Computed values

At the AM05 level, B2 RhMn (UUD spin structure) shows a DOS near EF (about ±0.4 eV) of 0.997 states/eV per atom, a spin polarization ratio near the Fermi energy of 13.25 %, a maximum spin magnetic moment on a single atom of 3.440 μB and an energy relative to the ferromagnetically initialized state of -1.224 meV per Mn atom. Experiment gives RhMn (tetragonal CuAu (L1_0) type, P4/mmm) an ordered moment of 2.3 μB (for Mn, 77 K, neutron diffraction).